{"compound": "low-density amorphous InGaZnO4 (4.75 g/cm³)", "system": "Zn atom (neighbours O at 1.83, 1.88 and 1.88 Å; nearest metal Zn at 2.95 Å; 2.43 Å from the defect) at an O vacancy (charge +2; the missing O was bonded to 2 In and 1 Zn; nearest metals Zn at 2.4 Å, Zn at 2.8 Å, In at 2.9 Å, Ga at 3.9 Å and Zn at 4.0 Å)", "method": "LAK on r²SCAN geometries", "remark": "such values missed their lab check; a learned potential made the glass; includes a lasting rearrangement of the glass", "⁶⁷Zn quadrupolar coupling constant C_Q [MHz]": 55.3, "EFG asymmetry parameter η": 0.32}